compound; symmetry; case; functional; remark; result
triclinic K2PbSeTe; P-1, #2; Sn_Pb, substituted fraction x = 1/6; DFT-HSE06; -; substitution energy 0.0 eV
tetragonal Ta4Mo; I4/mmm, #139; (101)-oriented surface, thickness t = 9.5 Å; HSEsol; doubtful: it includes the strain energy of another functional's geometry; surface energy 3.2 J/m2
rhombohedral Mg3Au2Ag2; R-3m, #166; (0001)-oriented surface, thickness t = 6.7 Å; DFT-r2SCAN; -; density of states within about 0.2 eV of the Fermi level 0.330 states/eV per atom
InGaAl3N5; Cm; C substituting for N (next to 2 Al, 1 Ga and 1 In), 1 in 15; DFT-r2SCAN; -; "net spin moment of the cell 1 μB; largest spin moment on one atom 0.389 μB"